Computed values

HSE06 gives the matlockite-type BaHCl (100) surface (film 11.1 angstroms in thickness) an IP of 5.50 eV.
PBEsol+D3(BJ) gives the BaNCSCl (010) surface in P2_1/m (film 9.1 angstroms in thickness) (remark: doubtful: it includes the strain energy of another functional's geometry) a surface energy per unit area of 0.45 J/m².
PBEsol gives the TaNbW3 (110) surface in I4mm (film 4.6 angstroms in thickness) (remark: doubtful: it includes the strain energy of another functional's geometry) a surface energy per unit area of 3.20 J/m².
PBEsol predicts that the beta-Co (001) surface (film 15.7 angstroms in thickness) has a net magnetic moment μ of 1.67 μB per atom.
r2SCAN+rVV10 gives TaWTe4 in P-6m2 a density of states N(E) averaged over approximately EF ± 0.4 eV of 0.410 states/eV per atom.
r2SCAN+D3(BJ) predicts that the Ba2Ag2PBi (11-20) surface in P-6m2 (film 4.7 angstroms in thickness) has a conduction band minimum below the vacuum level of 2.58 eV.
revPBE gives Sb substituting for Zn in ZnSiAs2 in R3m (1 in 7) a density of states N(E) averaged over approximately EF ± 0.4 eV of 0.234 states/eV per atom.
rev-vdW-DF2 predicts that Sb substituting for Te (site 1 of 5) in Mo4S3Te5 in P3m1 (1 in 15) has a calculated HOMO-LUMO gap of 0.000 eV.
BLYP predicts that Ca2Mg2CdCuS6 in P31m (remark: doubtful: the cell and its end members may not have kept one structure) has a ΔE_mix vs. P-62m CaMgCuS3 and P-62m CaMgCdS3 of -0.029 meV atom⁻¹.
PBEsol gives the (100) surface of MnP-type CrP in Pnma (10.6 Å film) (remark: doubtful) an avg. NN distance rNN of 2.286 angstrom, a separation of the film's two opposite outermost atomic planes of 9.644 angstrom and a smallest interatomic separation of 2.246 angstrom.
HSE06+D3(BJ)-ATM gives Si substituting for Al in LaYAl2O6 in R32 (1 in 8) a calculated largest gap near EF of 5.917 eV and a calculated HOMO-LUMO gap of 0.000 eV.
r2SCAN gives Sc_Sb (site 2 of 3) in BiSb3Te6 in Cm (1 of 9 replaced) (remark: doubtful: it includes the strain energy of another functional's geometry) a substitution energy E_sub of -3.22 eV.
rVV10 gives a sheet of MoPtS3Se in Pm (2 layers) a calculated smallest direct gap of 0.290 eV.
PBEsol+D3(BJ) predicts that V_Si^{0} (site 2 of 5) in 15R-SiC (in the silicon-rich limit, using a cell of 70 atoms) (remark: doubtful: it includes the strain energy of another functional's geometry) has an E_form of 8.45 eV.
PET-OMat-S (machine-learned potential) predicts that Ti2Fe4SnC in P4/mmm has an atomic volume of 11.9 Å³ per atom.
PBE+D3(BJ) gives the (11-20) surface of GaAlP2 in P3m1 (3.8 Å film) a conduction band minimum below the vacuum level of 3.63 eV.
LDA gives Si substituting for Ge in Cu2Sb-type MnAlGe in P4/nmm (12.5% Si) a density of states N(E) averaged over approximately EF ± 0.4 eV of 0.591 states/eV per atom, a DOS spin polarization near EF of -28.48 %, a total magnetic moment per cell of 15.87 μ_B and a highest spin magnetic moment among all atomic sites of 2.092 μ_B.
PBEsol gives ScHf3N in Cmcm a volumetric mass density of 11.03 g/cm³, an avg. NN distance rNN of 2.345 angstrom, an a-axis length of 3.161 angstrom, a unit-cell parameter b of 12.01 angstrom, a lattice parameter c of 9.429 angstrom and an average distance from Hf to its 2 nearest neighbors of 2.231 angstrom.
r2SCAN predicts that a neutral Au vacancy in CaAuAs in P63/mmc (24-atom cell, from the pure elements) (remark: doubtful) has an E_form of 0.58 eV.
WC predicts that the ordered Ga0.5In0.5As0.5Sb0.5 (11-20) surface in R3m (film 6.6 angstroms in thickness) has an IP of 4.74 eV.
PBEsol gives P_N (next to 1 Mo and 3 W) in ordered W0.5Mo0.5N in P3m1 (1 of 18 replaced) a density of states N(E) averaged over approximately EF ± 0.4 eV of 0.647 states/eV per atom.
PBE predicts that a sheet of Pt2S2SeTe in P3m1 (1 layer) (remark: doubtful: it includes the strain energy of another functional's geometry) has a formation energy per atom of -0.28 eV atom⁻¹.
PET-OMat-S+D3(BJ) (machine-learned potential) predicts that a 2D sheet of 3R-WS2 (2-layer slab) has a cleavage energy of 0.56 J/m².
LDA gives a 2D sheet of MnBi2Te4 in R-3m (2-layer slab) a net magnetic moment μ of 0.71 μB per atom.